At the r²SCAN+rVV10 level, H/W(110) with 28.3 H atoms nm⁻² adsorbed on the originally clean surface (0.85 nm² cell) (remark: this method missed its lab check on level shifts) shows a work function of 4.43 eV and a change in work function from the unmodified surface of -0.50 eV.
According to PBEsol, randomly placed C atoms on N sites in TaN (Fm-3m) (12.0 per 100 lattice sites, or 24% of the N sites) (remark: the perfect host distorts too; part may come from the host's own distortion) has a root-mean-square displacement of the atoms from their lattice sites of 0.11 Å and a largest principal strain against the perfect crystal at equal volume (in any cell, uncertain by up to 2 points) of 1.5 %.
According to HSE06 on r²SCAN+rVV10 geometries, a Pca2_1 HfO2 (010) slab in vacuum (6 cation layers) (polar axis c, with 1 HCl taken up on each face per 26 Å² cell) (remark: not checked against measurements; sensitive to the arrangement of H; the k-mesh can miss a band edge) has an ionisation energy (mean of both faces) of 8.86 eV, an electron affinity (mean of both faces) of 3.26 eV and a calculated band gap (counting any surface states) of 5.60 eV.
At the PBEsol level, rutile TiO2 with 1 Mg for Ti and 1 O vacancy in 8 formula units (lowest arrangement found, (001) film at 0% biaxial strain, space group Cm, the ideal rutile cell's axes a ≤ b, single domain at 0 K and fixed strain) (remark: the same calculation in r2SCAN+rVV10 missed its lab check; the cell is polar, so this may be a frozen ferroelectric's response; undoped rutile TiO2 comes out much too soft) shows a mean static permittivity of 104, a static permittivity normal to the film of 138, a static permittivity along a of 86.8, a static permittivity along b of 86.8 and a static permittivity along c of 138.
At the r²SCAN-D4//ωB97X-D3(BJ) level, the gas-phase ion-pair formation e⁻ + In(EtCp)Me → InMe⁺ + EtCp⁻ + e⁻ (remark: not checked against measurements) shows a thermochemical threshold energy at 0 K of 6.88 eV.
According to CCSD(T)//ωB97X-D3(BJ), the gas-phase ligand exchange AlF3 + Al(CH3)2Cl → AlClF2 + Al(CH3)2F (remark: not checked against measurements) has a reaction enthalpy at 298 K of 1.3 kJ/mol.
At the r²SCAN + Boltzmann transport with electron-phonon scattering level, PdHf2 (I4/mmm) (remark: this method missed its lab check) shows a phonon-limited resistivity at 295 K (along a) of 15.9 μΩ cm, a phonon-limited resistivity at 295 K (along c) of 19.0 μΩ cm, a phonon-limited resistivity at 295 K (from the conductivity's mean over directions) of 16.8 μΩ cm and an electron mean free path at 295 K, as ρλ over the phonon-limited resistivity of 7.19 nm.
According to r²SCAN, sodium interstitial in amorphous Zn2SiO4 (charge +1, mean over cells' lowest sites) (remark: a learned potential made the glass) has a Bader charge of Na of 0.89 e and a net spin moment of 0 μB.
According to PBE0-D3(BJ), the gas-phase reaction MoOBr3 + H2 → Mo(O)HBr2 + HBr has a magnitude of the transition state's imaginary frequency of 498 cm-1, a H-H distance in the transition state (breaking bond) of 1.631 Å, a Mo-Br distance in the transition state (breaking bond) of 2.796 Å, a Br-H distance in the transition state (forming bond) of 1.462 Å and a Mo-H distance in the transition state (forming bond) of 1.725 Å.
According to HSE06 on r²SCAN+rVV10 geometries, the AbA BaB AcA CaC stacking configuration of 4-layer MoSe2 (sites lettered from the bottom, anions in capitals) (remark: not checked against measurements) has a calculated band gap of 1.53 eV.
At the r²SCAN with spin–orbit coupling level, A15 IrMo3 (r2SCAN structure) (remark: the lattice has imaginary phonons at 295 K in one or more functionals) shows a product ρλ of resistivity and mean free path (constant mean free path) of 11.1 ×10⁻¹⁶ Ω m².
According to LDA, wurtzite GaN with Ca on 16.7% of the cation sites and Zr on 16.7% of the cation sites (stress-free, one quasi-random Ga32Ca8Zr8N48 cell) (remark: not checked against measurements) has a static permittivity perpendicular to c (at fixed strain) of 11.94 and a static permittivity along c (at fixed strain) of 14.66.
At the RPBE//r²SCAN+rVV10 level, the reaction SiH3CH3(g) → SiH2CH3* + H* (dissociative adsorption) at two neighbouring top atoms (bare Si and bare Si) on otherwise H-covered Si(111) (1.15 nm² cell) (remark: r2SCAN+rVV10 missed its lab check on barriers) shows an activation barrier (from the adsorbed state) of 0.12 eV, a transition-state energy (relative to the separated reactants) of 0.19 eV, a reverse barrier of 2.16 eV and an overall barrier (largest rise from any state to a later one) of 0.19 eV.
According to HSE06 on r²SCAN+rVV10 geometries, a free-standing (112) film of 8 cation layers cut from tetragonal (P42/nmc) Hf0.5Zr0.5O2 (indexed on a 3.6 × 3.6 × 5.2 Å cell, Hf and Zr in alternate planes, with 1 × (3 O replaced by 2 N) on each face per 37 Å² cell) (remark: this method missed its lab check; it may have no barrier to the lower form; only metastable; the k-mesh can miss a band edge) has an ionisation energy (from the bulk band edge, face with the higher vacuum level) of 6.89 eV and an ionisation energy (from the bulk band edge, face with the lower vacuum level) of 6.82 eV.
At the optB88-vdW//rev-vdW-DF2 level, the reaction Mo((CH3)3CN)2(HN(CH3)2)(NH)* → Mo((CH3)3CN)2(NH)* + HN(CH3)2* on Mo/N-terminated β-Mo2N(001) (remark: this method puts whole depositions too far uphill) shows a reaction energy (each species adsorbed separately) of -0.86 eV.
According to r²SCAN ΔSCF on HSE06 geometries, a Si atom (bonded to 3 C at 1.84 to 1.86 Å; 2.1 Å from the defect's centre; 5.8 Å into the 4H-SiC from the interface at the Si face (0001) of 4H-SiC) at a C vacancy with 3 N in place of 3 Si beside it (charge +2; spin moment 1 μB; 3.7 Å into the 4H-SiC from the interface at the Si face (0001) of 4H-SiC) in a stack of SiO2 on polar 4H-SiC surfaces (remark: atoms' shifts narrowly missed their lab check; one small model of the interface; the mean of any spin-split line; includes a wider rearrangement of the stack; atoms move off their sites; the frozen core made Si's shifts 12% too large in test molecules) has a core-level Si 2p binding-energy shift (relative to the mean line inside the 4H-SiC without the defect) of 0.21 eV.
According to r²SCAN ΔSCF on r²SCAN+rVV10 geometries, a surface Ru atom (bonded to 9 Ru, and to O and C of the adsorbate; 1.2 Å below the adsorbate-free surface's top heavy atom; one of 3 alike) beside intact adsorbed tricarbonyl(2,3-dimethylbutadiene)ruthenium on O(2×2)/Ru(0001) surface with hcp-site O at 1/4 ML coverage (coverage 0.99 per nm²) (remark: its lab check passed, but had no case like this; at best metastable, as a reacted form is lower) has a core-level Ru 3d5/2 binding energy (from the Fermi level, calibrated to one measured line) of 279.83 eV, a core-level Ru 3d5/2 binding-energy shift (relative to the substrate's own line) of -0.16 eV, an initial-state part of the Ru 3d5/2 shift (relative to the substrate's own line) of -0.15 eV and a final-state (screening) part of the Ru 3d5/2 shift (relative to the substrate's own line) of -0.01 eV.
According to r²SCAN+rVV10, the reaction Ge-O + H2 → Ge-H + H-O of one molecule with one Ge-O bond in non-crystalline GeO2 (at one 1.75 Å bond picked as typical, with the attacked Ge bonded to 4 O, and the leaving O to 2 Ge at an angle of 132° to the bond, in the product) (remark: a learned potential made the glass; reducing the cations instead may be far more favourable) has a distance from the attacked Ge to the leaving O of 2.33 Å, a distance from the attacked Ge to the molecule's attacking H of 1.52 Å, a distance from the molecule's attacking H to the transferred H of 2.22 Å and a distance from the leaving O to the transferred H of 0.99 Å.
At the RPBE on rescaled r²SCAN geometries level, an extra N atom in amorphous TiSi (in one cell, at the most stable site, with nearby atoms Si 1.84, Ti 2.01, Ti 2.05, Ti 2.13, Ti 2.18, Ti 2.51 Å away, without zero-point energy) (remark: not checked against measurements; a site's energy may be too low, if the glass itself settled; a learned potential made the glass) shows a solution energy at the most stable site (per atom, from N2 gas) of -1.35 eV.
At the LDA + Kubo-Greenwood on PBEsol geometries level, randomly distributed Si_Hf substitutional defects in Hf2Si (I4/mcm) (6.2 per 100 lattice sites, or 9% of the Hf sites, atoms at rest, averaged over directions) (remark: not checked against measurements) shows a residual resistivity of 107 μΩ cm and a residual resistivity per defect concentration of 17 μΩ cm per % of sites.
According to ωB97M(2)//PBE0-D3(BJ), the gas-phase reaction SbH2(NEt2) → SbH + HNEt2 (remark: not checked against measurements; the products need a change of spin) has an activation enthalpy at 298 K (one step) of 161.5 kJ/mol.
At the HSE06-D3//r²SCAN+rVV10 level, TaCl5 adsorbed on β-Si3N4(0001) with 6.0 OH and 6.0 NH per nm² (coverage 0.67 per nm², intact) (remark: not checked against measurements; the surface is metastable, as it has a lower form; a bond of the surface opens) shows an adsorption energy (negative if bound) of -1.60 eV.
At the RPBE on rescaled r²SCAN geometries level, a freestanding 0.64-nm-diameter nanowire oriented along the [100] direction of Rh (Fm-3m) (9 atoms per repeat) (remark: not checked against measurements) shows an excess energy over the bulk crystal (0 K) of 1.279 eV/atom and an excess energy per nominal surface area (0 K) of 2.34 J/m².
At the rev-vdW-DF2 level, loss of one F atom from adsorbed AlCl2F to the surface, forming AlCl2* and F*, on Al-terminated Al3Ta(110) (remark: this method missed its lab check; the top lies below the separated reactants or products) shows an activation barrier from the adsorbed reactant of 0.68 eV and an energy of the transition state relative to the gas-phase reactant of -1.71 eV.
At the RPBE//rev-vdW-DF2 level, loss of one H atom from adsorbed CH3CHNCH3 to the surface, forming CH3CNCH3* and H*, on Al-terminated RuAl(100) shows an activation barrier from the adsorbed reactant of 0.35 eV and an energy of the transition state relative to the gas-phase reactant of -0.17 eV.
According to r²SCAN+rVV10, a 6-atom Mo cluster on monolayer h-BN (lowest heaped or upright form) has a shortest Mo-Mo distance within the cluster of 2.17 Å, a shortest distance to a surface N atom of 2.30 Å, a net Bader charge on the cluster of 0.70 e, a net Hirshfeld spin moment on the cluster of 0.0 μB and an adhesion energy against the free cluster frozen in this shape (positive if bound) of 2.42 eV.
At the r²SCAN+rVV10 level, a two-dimensional α-type In2Se3 monolayer (at +1% biaxial strain, relaxed from a polar start, fourfold metal below and sixfold above) (remark: not checked against measurements) shows a lattice constant of 4.071 Å, a thickness between its outer atomic planes of 6.70 Å, a height of the middle anion above the metals' mean of 0.418 Å, an out-of-plane 2D polarization (positive upward) of -11.89 pC/m, an electrostatic potential step (vacuum above minus below) of -1.343 V and a mean in-plane 2D stress (positive if tensile) of 1.01 N/m.
At the transition-state theory on ωB97M-V//r²SCAN+rVV10 level, the reaction O-H* + VOCl3 → O-VOCl2* + HCl (first ligand exchange) on silanol-terminated SiO2(101) in the α-cristobalite structure, αOH = 4.9 OH/nm² (single silanols only) (1.63 nm² cell) (remark: r2SCAN+rVV10 missed its lab check on barriers) shows a log10 of the rate of crossing the barrier in s⁻¹ (from the gas at 1 Torr, per free site, 100 °C) of -1.9, a log10 of the rate of crossing the barrier in s⁻¹ (from the gas at 1 Torr, per free site, 200 °C) of -1.5, a log10 of the rate of crossing the barrier in s⁻¹ (from the gas at 1 Torr, per free site, 300 °C) of -1.3, a log10 of the rate of crossing the barrier in s⁻¹ (from the gas at 1 Torr, per free site, 400 °C) of -1.0, a log10 of the rate constant of crossing the barrier in s⁻¹ (from the adsorbed state, 100 °C) of 4.6 and a log10 of the rate constant of crossing the barrier in s⁻¹ (from the adsorbed state, 200 °C) of 6.2.
According to LAK on r²SCAN geometries, an O atom (bonded to 2 Ga and 1 Zn; 3.23 Å from the defect) at interstitial H (charge -1; as a hydroxyl; nearest metals Ga at 2.3 Å, Ga at 2.4 Å, Ga at 2.5 Å, In at 2.5 Å and In at 2.8 Å) in non-crystalline In–Ga–Zn oxide with [In]:[Ga]:[Zn] = 2:3:1 (remark: such values missed their lab check; a learned potential made the glass; it may ionize in a larger cell; metals trap two of the electrons, and in HSE06 such forms are almost never as stable as charge +1) has a quadrupole coupling C_Q of ¹⁷O of 5.06 MHz.
At the r²SCAN+rVV10 level, CH4 adsorbed on chlorinated rutile TiO2(110), with 2.6 terminal Cl and 2.6 bridging Cl per nm² (coverage 0.87 per nm², intact) shows a shortest bond from adsorbate H to surface Ti of 2.51 Å and a largest change in C-H bond length on adsorption of 0.008 Å.
According to harmonic transition-state theory on optB88-vdW//rev-vdW-DF2, the reaction SiI* → I* + Si* on Si/Ti-terminated C54-TiSi2(131) (axes a < b < c) (remark: the same calculation in rev-vdW-DF2 missed its lab check on barriers) has a log10 of the backward rate constant in s⁻¹ (300 °C, per site at unit coverages) of 0.3.
At the HSE06 on r²SCAN+rVV10 geometries level, the 180° domain wall on (110) in tetragonal BaTiO3 (with a and b clamped to SrTiO3) (remark: not checked against measurements; may not be converged with the cell's length) shows a barrier for the whole wall to move one step of 73.5 mJ/m².